Relaxed structures from a DFT study of an In dangling bond (backed by two P and one O) near the interface of Al2O3 on In-terminated InP(001)

They can include metastable forms and reference structures, such as a clean host or a free molecule. Learned potentials proposed many of the starting structures, and made any amorphous part.

A reaction's end (Al58FH2In56O98P48, net moment 1 μB), relaxed in r2SCAN:
263
Lattice="11.8136 0 0 0 11.8136 0 0.3338 0.4991 31.6408" pbc="T T T"
In 6.457 5.718 0.002
In 0.507 0.134 0.076
In 8.987 3.054 0.146
O 7.897 10.856 0.108
In 2.76 3.315 0.217
In 11.502 6.302 0.166
In 6.067 0.045 0.425
In 8.929 9.238 0.913
In 2.941 9.089 1.008
P 4.521 4.762 1.537
P 7.413 1.785 1.696
P 10.29 4.65 1.69
P 1.55 1.722 1.816
P 1.358 7.41 1.841
P 7.317 7.494 1.759
P 10.65 10.79 1.858
P 4.556 10.646 2.037
In 5.9 3.289 3.134
In 8.971 0.32 3.197
In 11.83 3.207 3.181
In 3.072 6.078 3.212
In 8.853 6.103 3.244
In 0.055 9.119 3.308
In 2.981 0.343 3.382
In 5.984 8.998 3.364
P 4.551 1.792 4.732
P 10.377 1.786 4.741
P 1.556 4.628 4.677
P 7.388 4.652 4.729
P 10.369 7.592 4.702
P 7.514 10.58 4.673
P 4.429 7.591 4.774
P 1.56 10.569 4.783
In 0.089 6.139 6.15
In 6.015 0.24 6.158
In 11.854 0.262 6.186
In 3.019 3.2 6.209
In 8.894 3.22 6.219
In 5.958 6.139 6.224
In 8.941 9.102 6.193
In 3.015 9.111 6.263
P 1.542 1.717 7.669
P 7.451 1.711 7.684
P 4.486 4.666 7.694
P 10.415 4.691 7.653
P 1.524 7.614 7.681
P 7.448 7.64 7.666
P 4.528 10.602 7.667
P 10.402 10.582 7.671
In 3.029 0.247 9.144
In 11.88 3.204 9.136
In 3.014 6.148 9.149
In 8.952 6.175 9.131
In 8.936 0.243 9.157
In 5.976 3.194 9.156
In 5.98 9.116 9.153
In 11.865 9.101 9.152
P 4.497 1.725 10.63
P 10.421 1.726 10.621
P 1.528 4.692 10.622
P 7.482 4.686 10.595
P 4.514 7.605 10.609
P 10.413 7.623 10.648
P 1.532 10.588 10.608
P 7.456 10.585 10.628
In 2.988 9.062 12.036
In 11.883 0.247 12.118
In 6.007 0.276 12.102
In 3.014 3.221 12.075
In 8.962 3.231 12.085
In 11.888 6.146 12.144
In 6.029 6.158 12.093
In 8.92 9.1 12.105
P 4.551 4.653 13.537
P 4.487 10.535 13.451
P 1.524 1.789 13.568
P 7.492 1.781 13.561
P 10.413 4.67 13.631
P 7.498 7.6 13.609
P 1.537 7.658 13.607
P 10.367 10.596 13.57
In 3.044 12.044 14.872
In 3.096 6.155 14.96
In 6.012 9.174 14.963
In 8.929 0.298 15.067
In 6.002 3.203 15.083
In 11.812 3.16 15.149
In 11.725 9.041 15.079
In 9.014 6.176 15.168
P 1.403 10.751 16.342
P 4.726 1.394 16.394
P 1.755 4.567 16.45
P 4.617 7.593 16.455
P 7.327 10.734 16.468
P 7.514 4.606 16.634
P 10.414 1.656 16.678
P 10.58 7.471 16.715
In 2.96 9.148 17.424
In 8.867 9.067 17.543
In 3.1 2.75 17.622
In 6.383 6.42 17.939
In 0.31 0.409 18.177
In 8.845 2.986 18.297
O 1.496 7.923 18.36
In 6.044 12.083 18.442
In 1.293 5.906 18.485
O 7.251 8.141 18.562
O 1.494 2.016 18.783
O 7.738 1.316 19.16
O 4.381 3.308 19.153
O 2.623 10.134 19.309
O 8.602 10.211 19.367
F 9.52 6.18 19.62
O 4.267 0.668 19.736
O 3.204 5.944 19.687
Al 1.258 8.978 19.739
O 5.585 10.229 19.807
O 5.932 5.87 19.936
Al 7.106 9.284 19.904
O 0.677 4.564 19.968
Al 4.519 4.807 19.99
H 10.366 6.465 20.034
O 11.378 9.319 20.03
O 11.5 11.775 20.108
Al 1.087 2.867 20.261
Al 10.058 10.645 20.333
Al 3.926 10.834 20.314
Al 4.337 2.204 20.74
O 11.634 6.927 20.755
Al 7.903 1.382 20.957
O 11.352 2.458 21.005
O 6.196 2.167 21.123
O 2.19 8.305 21.105
O 2.555 2.893 21.247
Al 3.008 6.798 21.206
O 9.481 0.441 21.353
O 7.105 8.23 21.381
Al 0.374 5.465 21.453
Al 6.148 6.71 21.523
O 4.686 4.015 21.577
Al 10.914 8.36 21.574
O 8.478 3.047 21.675
O 9.518 9.571 21.653
Al 11.313 0.785 21.817
O 3.132 10.624 21.984
Al 10.195 3.234 22.145
Al 6.646 3.659 22.119
O 4.482 6.882 22.13
O 7.242 11.929 22.141
O 2.052 5.622 22.169
O 4.224 1.142 22.339
O 10.845 4.859 22.436
O 6.855 5.428 22.538
O 1.189 0.881 22.55
Al 3.013 4.036 22.609
Al 2.108 9.248 22.635
O 9.796 7.404 22.686
Al 8.397 8.569 22.695
O 0.299 9.068 22.721
Al 5.896 1.046 22.816
Al 8.896 11.492 23.018
Al 2.804 12.107 23.002
O 10.79 11.461 23.246
O 10.917 2.268 23.445
O 6.434 2.662 23.57
Al 10.165 6.016 23.67
O 1.545 3.698 23.77
O 2.829 8.08 23.787
O 4.09 4.713 23.885
O 8.466 9.975 23.885
Al 0.977 2.01 23.965
Al 3.745 6.528 24.007
O 7.531 7.694 24.032
Al 11.731 10.234 24.019
O 8.744 1.105 24.153
Al 7.138 6.004 24.248
O 1.757 10.333 24.255
O 2.733 1.214 24.543
O 8.847 5.178 24.451
O 6.07 0.42 24.587
O 11.653 6.339 24.602
Al 7.245 1.727 24.808
Al 1.108 5.076 24.881
O 5.252 6.826 24.861
Al 10.216 1.612 25.099
Al 8.111 8.938 25.305
Al 2.353 8.957 25.261
O 12.004 1.396 25.418
Al 4.975 4.504 25.397
O 6.706 4.74 25.42
O 2.545 5.929 25.391
O 10.94 9.552 25.431
O 6.303 9.551 25.59
O 9.387 7.572 25.76
Al 8.44 4.116 25.902
Al 11.308 7.75 25.881
O 10.14 3.3 25.975
Al 3.637 1.36 26.066
O 4.561 2.922 26.138
Al 5.36 8.146 26.056
Al 6.026 11.226 26.056
O 7.747 2.486 26.257
O 1.193 8.296 26.385
O 3.681 8.721 26.372
O 9.67 0.448 26.488
O 0.984 4.25 26.46
O 4.51 11.778 26.745
O 8.534 9.707 26.91
Al 10.21 10.505 26.899
Al 0.704 0.953 27.005
O 4.45 5.291 27.009
Al 11.35 3.568 27.247
Al 2.57 5.056 27.154
O 11.047 6.516 27.202
Al 9.281 6.629 27.245
O 6.52 7.433 27.244
O 12.018 11.152 27.247
O 2.344 1.414 27.313
O 8.6 5.031 27.443
O 6.885 12.068 27.404
Al 8.372 1.272 27.595
Al 2.552 8.058 27.757
Al 4.774 3.611 27.902
O 11.491 1.973 28.048
O 1.881 6.397 28.113
Al 5.516 6.301 28.266
Al 7.614 8.843 28.265
O 3.031 3.764 28.376
O 10.767 9.411 28.426
O 4.113 7.512 28.546
Al 5.347 12.127 28.537
O 4.85 2.038 28.627
O 6.119 4.601 28.646
Al 12.04 6.112 28.565
O 6.039 9.669 28.618
O 8.803 7.46 28.668
O 8.53 2.66 28.767
O 11.627 4.409 28.826
Al 0.371 10.345 28.781
Al 3.031 1.889 28.945
Al 7.85 4.24 28.914
O 1.961 9.496 28.861
O 9.187 12.104 29.03
O 3.649 11.916 29.339
Al 10.632 1.204 29.428
Al 5.134 8.533 29.569
Al 9.976 8.387 29.685
O 11.432 7.095 29.81
O 8.433 9.527 29.774
O 6.097 7.079 29.921
O 11.769 11.693 29.905
Al 2.986 10.476 29.977
Al 8.023 11.198 30
O 6.42 12.005 30.018
O 1.712 2.134 30.149
Al 0.548 3.481 30.178
O 8.108 4.832 30.611
O 10.893 2.47 30.731
O 4.14 9.349 30.717
H 4.276 3.004 30.857
O 1.271 4.735 31.184
O 10.369 8.454 31.431
O 2.091 10.822 31.441

A reaction's end (Al58FH2In56O98P48, net moment 1 μB), relaxed in r2SCAN:
263
Lattice="11.8136 0 0 0 11.8136 0 0.3338 0.4991 31.6408" pbc="T T T"
In 6.442 5.717 0
In 0.497 0.138 0.073
In 8.977 3.061 0.148
O 7.895 10.871 0.114
In 2.749 3.317 0.22
In 11.508 6.295 0.164
In 6.062 0.05 0.434
In 8.918 9.236 0.901
In 2.925 9.085 0.997
P 4.514 4.757 1.534
P 7.409 1.787 1.696
P 10.287 4.647 1.686
P 7.309 7.49 1.747
P 1.544 1.717 1.812
P 1.356 7.4 1.836
P 10.644 10.784 1.847
P 4.546 10.634 2.026
In 5.893 3.284 3.13
In 8.967 0.312 3.188
In 11.821 3.197 3.176
In 3.067 6.07 3.208
In 8.845 6.096 3.232
In 0.047 9.11 3.293
In 2.976 0.331 3.373
In 5.975 8.987 3.355
P 4.55 1.775 4.719
P 10.374 1.769 4.733
P 1.556 4.611 4.667
P 7.387 4.639 4.717
P 10.366 7.578 4.684
P 7.512 10.565 4.657
P 4.428 7.575 4.767
P 1.558 10.55 4.768
In 6.013 0.221 6.142
In 0.084 6.121 6.13
In 11.853 0.239 6.172
In 3.016 3.177 6.196
In 8.888 3.201 6.207
In 5.954 6.118 6.212
In 8.938 9.082 6.174
In 3.008 9.091 6.252
P 10.417 4.669 7.633
P 7.451 7.614 7.646
P 4.527 10.581 7.647
P 1.546 1.686 7.652
P 7.449 1.686 7.67
P 4.488 4.636 7.679
P 1.519 7.586 7.665
P 10.405 10.552 7.653
In 3.034 0.221 9.132
In 8.937 0.21 9.133
In 5.971 3.16 9.147
In 11.88 3.175 9.107
In 3.006 6.111 9.127
In 8.953 6.147 9.109
In 5.98 9.09 9.123
In 11.86 9.066 9.139
P 4.5 1.689 10.628
P 10.424 1.694 10.589
P 1.532 4.644 10.603
P 7.493 4.652 10.573
P 4.515 7.572 10.57
P 10.409 7.585 10.642
P 1.536 10.55 10.588
P 7.459 10.547 10.602
In 6.023 6.125 12.046
In 3.005 9.026 12.006
In 6.026 0.236 12.089
In 11.89 0.221 12.082
In 3.003 3.173 12.076
In 8.962 3.182 12.06
In 11.883 6.087 12.118
In 8.905 9.06 12.086
P 4.51 10.483 13.43
P 4.569 4.617 13.506
P 10.337 10.593 13.53
P 1.524 1.726 13.573
P 7.51 1.736 13.555
P 10.448 4.574 13.628
P 1.573 7.578 13.567
P 7.459 7.57 13.602
In 11.857 9.12 14.909
In 3.066 11.976 14.861
In 5.985 3.147 15.049
In 8.864 5.966 15.036
In 3.157 6.12 14.96
In 5.967 9.128 15.005
In 8.987 0.323 15.106
In 11.748 2.98 15.198
P 1.441 10.672 16.333
P 4.747 1.337 16.383
P 1.812 4.427 16.352
P 10.302 7.673 16.377
P 7.273 10.782 16.441
P 4.584 7.567 16.555
P 7.471 4.534 16.66
P 10.564 1.409 16.821
H 11.053 6.991 17.354
In 2.879 9.085 17.583
In 8.795 9.238 17.618
In 3.137 2.648 17.651
In 8.866 2.814 18.046
In 6.417 6.434 17.97
In 1.627 5.686 18.414
O 1.371 7.738 18.37
In 6.062 0.297 18.474
In 0.863 11.772 18.61
O 7.333 8.126 18.663
O 1.559 1.931 18.858
O 7.746 1.4 19.189
O 4.387 3.334 19.168
O 2.568 10.376 19.229
F 9.599 4.116 19.397
O 8.507 10.311 19.452
O 3.321 5.991 19.701
O 4.301 0.716 19.764
O 5.529 10.213 19.822
Al 0.805 8.364 19.884
O 11.092 9.223 19.936
O 0.759 4.589 19.962
Al 4.602 4.814 20.015
O 6.013 5.873 19.983
Al 7.055 9.312 19.964
Al 1.104 2.866 20.275
Al 3.899 10.882 20.31
Al 9.997 10.713 20.399
O 11.578 11.638 20.366
Al 4.343 2.235 20.782
O 11.785 7.084 20.862
Al 7.902 1.437 20.991
O 11.379 2.45 20.996
O 2.23 8.36 21
O 6.193 2.196 21.164
Al 3.052 6.848 21.22
O 2.568 2.914 21.275
O 9.475 0.501 21.372
Al 0.395 5.508 21.416
O 7.081 8.269 21.438
O 4.699 4.046 21.605
Al 6.164 6.727 21.566
Al 10.771 8.416 21.635
O 8.452 3.067 21.756
O 9.449 9.679 21.758
Al 11.31 0.828 21.91
O 3.123 10.663 21.977
Al 10.195 3.278 22.064
O 2.077 5.657 22.142
Al 6.671 3.68 22.168
O 4.505 6.922 22.155
O 7.232 11.95 22.154
O 4.217 1.161 22.369
O 10.838 4.92 22.368
O 1.194 0.915 22.604
Al 3.016 4.077 22.614
O 6.862 5.455 22.586
O 0.256 9.161 22.647
Al 2.078 9.292 22.558
O 9.712 7.423 22.676
Al 5.888 1.07 22.842
Al 8.324 8.633 22.769
Al 8.869 11.518 23.048
Al 2.8 12.123 23.037
O 10.752 11.528 23.337
O 10.91 2.313 23.411
O 6.396 2.692 23.615
Al 10.149 6.025 23.644
O 2.778 8.096 23.724
O 1.538 3.754 23.77
O 4.08 4.746 23.903
Al 0.99 2.064 23.983
Al 3.732 6.562 24.024
O 8.417 10.024 23.958
Al 11.723 10.277 24.02
O 7.506 7.731 24.088
O 8.715 1.151 24.161
O 1.742 10.358 24.225
Al 7.127 6.04 24.291
O 8.844 5.218 24.468
O 6.061 0.439 24.609
O 2.735 1.242 24.574
O 11.63 6.375 24.577
Al 7.224 1.756 24.84
Al 1.094 5.124 24.883
O 5.237 6.865 24.876
Al 10.211 1.636 25.071
Al 2.33 8.968 25.215
O 11.999 1.459 25.423
Al 4.978 4.501 25.398
O 6.704 4.766 25.445
O 2.527 5.984 25.391
Al 8.086 8.968 25.366
O 10.93 9.57 25.417
O 6.288 9.577 25.636
O 9.373 7.61 25.791
Al 8.444 4.138 25.911
Al 11.287 7.779 25.883
O 10.135 3.327 25.964
Al 3.634 1.375 26.093
Al 5.343 8.171 26.084
Al 6.018 11.251 26.079
O 4.566 2.93 26.15
O 7.738 2.518 26.283
O 3.657 8.756 26.329
O 1.178 8.319 26.359
O 9.666 0.474 26.478
O 0.98 4.286 26.456
O 4.504 11.795 26.775
O 8.532 9.741 26.948
Al 10.206 10.535 26.898
Al 0.694 0.984 27.004
O 4.443 5.303 27.001
Al 11.344 3.592 27.24
Al 2.567 5.083 27.156
O 11.046 6.53 27.195
O 6.537 7.446 27.243
O 12.009 11.178 27.23
O 2.335 1.432 27.332
Al 9.28 6.646 27.262
O 6.88 12.098 27.417
O 8.606 5.047 27.455
Al 8.376 1.29 27.598
Al 2.543 8.092 27.724
Al 4.767 3.631 27.907
O 11.481 2 28.047
O 1.882 6.431 28.106
Al 5.523 6.313 28.252
Al 7.628 8.859 28.297
O 3.025 3.789 28.379
O 10.775 9.425 28.421
O 4.126 7.551 28.486
O 4.842 2.063 28.64
O 6.123 4.612 28.634
Al 12.044 6.132 28.558
O 6.058 9.678 28.647
Al 5.344 12.157 28.555
O 8.81 7.473 28.69
O 8.55 2.672 28.779
O 11.629 4.431 28.821
O 1.963 9.526 28.834
Al 0.372 10.372 28.767
Al 7.852 4.247 28.917
Al 3.025 1.911 28.962
O 9.186 12.112 29.025
Al 10.62 1.232 29.425
O 3.65 11.94 29.361
Al 5.125 8.539 29.562
Al 9.996 8.402 29.694
O 11.444 7.113 29.807
O 8.453 9.542 29.8
O 6.066 7.073 29.918
O 11.767 11.72 29.889
Al 2.979 10.49 29.971
Al 8.024 11.215 30.006
O 6.422 12.027 30.024
O 1.702 2.155 30.154
Al 0.537 3.5 30.178
O 8.098 4.839 30.612
O 10.886 2.488 30.731
O 4.118 9.344 30.703
H 4.26 3.005 30.853
O 1.265 4.752 31.184
O 10.381 8.454 31.441
O 2.072 10.818 31.43

A reaction's end (Al58FH2In56O98P48, net moment 1 μB), relaxed in r2SCAN:
263
Lattice="11.8136 0 0 0 11.8136 0 0.3338 0.4991 31.6408" pbc="T T T"
In 6.459 5.726 0.006
In 0.512 0.141 0.079
In 8.988 3.056 0.142
O 7.89 10.859 0.116
In 2.762 3.317 0.22
In 11.504 6.305 0.168
In 6.064 0.055 0.427
In 8.929 9.244 0.911
In 2.945 9.095 1.014
P 4.518 4.775 1.539
P 7.41 1.796 1.697
P 10.285 4.657 1.692
P 1.546 1.732 1.824
P 1.356 7.42 1.844
P 7.314 7.505 1.762
P 10.647 10.801 1.857
P 4.553 10.659 2.043
In 5.898 3.303 3.132
In 8.969 0.333 3.195
In 11.827 3.221 3.181
In 3.071 6.091 3.212
In 8.85 6.114 3.242
In 0.053 9.134 3.304
In 2.979 0.355 3.385
In 5.984 9.012 3.365
P 4.547 1.81 4.733
P 10.37 1.802 4.742
P 1.551 4.646 4.68
P 7.382 4.668 4.73
P 10.363 7.61 4.698
P 7.51 10.598 4.674
P 4.424 7.608 4.777
P 1.554 10.585 4.786
In 0.083 6.162 6.143
In 6.011 0.261 6.155
In 11.849 0.282 6.185
In 3.016 3.218 6.207
In 8.889 3.239 6.218
In 5.952 6.157 6.222
In 8.938 9.12 6.188
In 3.01 9.129 6.263
P 10.405 4.72 7.649
P 1.535 1.741 7.669
P 7.441 1.734 7.685
P 4.477 4.688 7.696
P 1.513 7.636 7.681
P 7.442 7.661 7.663
P 4.519 10.627 7.665
P 10.395 10.603 7.67
In 3.023 0.274 9.142
In 11.875 3.241 9.125
In 3 6.169 9.146
In 8.941 6.199 9.13
In 5.975 9.141 9.141
In 11.858 9.127 9.15
In 8.929 0.266 9.15
In 5.968 3.218 9.158
P 4.483 1.755 10.632
P 10.408 1.766 10.602
P 1.514 4.721 10.629
P 7.47 4.716 10.599
P 4.503 7.634 10.593
P 10.403 7.65 10.65
P 1.52 10.618 10.608
P 7.446 10.609 10.624
In 2.989 9.093 12.021
In 6 0.305 12.094
In 11.881 0.31 12.095
In 2.996 3.246 12.083
In 8.954 3.257 12.08
In 5.998 6.185 12.084
In 11.87 6.177 12.15
In 8.904 9.122 12.099
P 4.474 10.572 13.442
P 4.525 4.688 13.539
P 10.328 10.677 13.533
P 1.508 1.82 13.582
P 7.473 1.819 13.554
P 10.419 4.672 13.638
P 7.466 7.632 13.603
P 1.555 7.675 13.596
In 3.062 0.287 14.879
In 3.07 6.153 15.01
In 5.973 9.203 14.961
In 11.838 9.218 14.957
In 8.914 0.36 15.076
In 5.958 3.223 15.072
In 8.914 6.098 15.117
In 11.845 3.216 15.206
P 4.696 1.457 16.428
P 10.374 7.738 16.425
P 1.446 10.799 16.36
P 7.231 10.841 16.447
P 1.718 4.638 16.524
P 4.606 7.623 16.458
P 7.459 4.602 16.64
P 10.411 1.672 16.696
In 2.912 9.113 17.462
In 8.758 9.217 17.546
In 3.066 2.832 17.658
F 10.72 5.899 17.939
In 6.337 6.444 17.956
In 0.32 0.405 18.217
In 8.85 3.011 18.215
O 1.41 7.915 18.322
In 6.021 0.341 18.495
In 0.889 5.939 18.541
O 7.284 8.131 18.598
O 1.493 2.012 18.815
O 7.749 1.384 19.159
O 4.394 3.298 19.175
O 2.569 10.122 19.312
O 8.554 10.258 19.392
H 9.449 3.984 19.487
O 3.203 5.934 19.702
O 4.254 0.659 19.759
Al 1.215 8.894 19.767
O 5.559 10.222 19.805
O 5.943 5.86 19.947
Al 7.078 9.289 19.937
Al 4.503 4.811 20.007
O 11.325 9.297 19.982
O 0.697 4.527 20.05
O 11.505 11.747 20.132
Al 1.093 2.847 20.31
Al 10.049 10.634 20.346
Al 3.889 10.813 20.313
Al 4.335 2.203 20.768
O 11.856 6.988 20.768
Al 7.914 1.394 20.971
O 11.353 2.421 21.034
O 6.198 2.154 21.135
O 2.276 8.336 21.1
Al 3.005 6.783 21.202
O 2.571 2.87 21.281
O 9.477 0.427 21.356
O 7.096 8.219 21.394
Al 0.406 5.481 21.488
Al 6.135 6.698 21.542
Al 10.923 8.32 21.532
O 4.699 4.007 21.593
O 9.515 9.539 21.641
O 8.471 3.026 21.741
Al 11.313 0.764 21.829
O 3.131 10.638 21.994
Al 6.642 3.647 22.141
O 7.245 11.923 22.147
Al 10.202 3.23 22.155
O 2.084 5.619 22.226
O 4.48 6.868 22.15
O 4.229 1.141 22.362
O 10.851 4.864 22.431
O 6.862 5.42 22.549
O 1.184 0.872 22.572
Al 3.025 4.029 22.631
O 9.802 7.368 22.643
Al 2.12 9.246 22.632
Al 8.41 8.553 22.695
O 0.302 9.082 22.68
Al 5.899 1.034 22.832
Al 8.889 11.493 23.03
Al 2.805 12.11 23.015
O 10.782 11.455 23.252
O 10.913 2.279 23.475
O 6.421 2.651 23.591
Al 10.169 6.005 23.67
O 1.548 3.689 23.787
O 2.831 8.078 23.796
O 4.102 4.699 23.904
O 8.476 9.963 23.882
Al 0.969 2.008 23.979
Al 3.747 6.519 23.994
O 7.548 7.684 24.035
Al 11.732 10.221 24.003
O 8.742 1.095 24.173
Al 7.141 5.998 24.258
O 1.751 10.322 24.259
O 8.854 5.176 24.463
O 6.077 0.407 24.602
O 2.733 1.207 24.561
O 11.656 6.338 24.605
Al 7.243 1.722 24.824
Al 1.115 5.075 24.884
O 5.257 6.822 24.861
Al 10.215 1.614 25.114
Al 8.115 8.935 25.306
Al 2.354 8.951 25.265
O 12.003 1.395 25.434
Al 4.981 4.501 25.412
O 6.713 4.738 25.435
O 2.551 5.925 25.4
O 10.946 9.546 25.425
O 6.307 9.545 25.595
O 9.392 7.572 25.765
Al 8.443 4.114 25.914
Al 11.312 7.747 25.885
O 10.139 3.299 25.996
Al 3.641 1.358 26.078
Al 5.359 8.141 26.055
Al 6.031 11.218 26.072
O 4.566 2.919 26.157
O 7.749 2.485 26.271
O 1.195 8.293 26.395
O 3.683 8.72 26.379
O 9.674 0.448 26.505
O 0.986 4.254 26.469
O 4.516 11.778 26.761
O 8.538 9.707 26.911
Al 10.217 10.503 26.897
Al 0.708 0.949 27.015
O 4.453 5.291 27.021
Al 2.572 5.057 27.158
O 11.049 6.514 27.208
Al 9.284 6.629 27.25
O 2.347 1.413 27.326
Al 11.356 3.566 27.257
O 6.518 7.434 27.25
O 12.022 11.148 27.251
O 6.889 12.066 27.419
O 8.599 5.034 27.453
Al 8.374 1.274 27.609
Al 2.554 8.057 27.762
Al 4.774 3.613 27.917
O 11.5 1.973 28.063
O 1.884 6.397 28.122
Al 5.515 6.304 28.273
Al 7.616 8.845 28.267
O 3.031 3.765 28.389
O 10.768 9.411 28.43
Al 5.346 12.129 28.545
O 4.852 2.041 28.646
Al 12.043 6.112 28.569
O 4.113 7.515 28.558
O 6.043 9.674 28.625
O 6.118 4.606 28.662
O 8.804 7.462 28.672
O 8.527 2.664 28.783
O 11.628 4.41 28.835
Al 0.373 10.342 28.785
Al 7.849 4.245 28.922
O 1.963 9.495 28.871
Al 3.034 1.891 28.954
O 9.186 12.11 29.048
Al 10.637 1.202 29.437
O 3.648 11.919 29.35
Al 5.136 8.538 29.574
Al 9.977 8.388 29.688
O 11.434 7.096 29.814
O 8.434 9.529 29.781
O 6.101 7.086 29.927
O 11.774 11.692 29.911
Al 2.985 10.478 29.984
Al 8.019 11.2 30.006
O 6.416 12.006 30.027
O 1.719 2.138 30.163
Al 0.551 3.483 30.185
O 8.111 4.842 30.618
O 10.898 2.469 30.741
O 4.143 9.354 30.725
H 4.288 2.994 30.883
O 1.271 4.738 31.193
O 10.37 8.455 31.436
O 2.093 10.826 31.45
